Calculated properties

Compound, Space group, System, Theory, Remark, Result
CoAg3Cu2, P4mm, at 4.5 GPa, PBE, doubtful, longest distance from Co to its first shell of neighbours 3.036 Å
LiRh3, Imm2, +0.8% biaxial strain in the (100) plane, PBE, -, volume 13.7 Å³/atom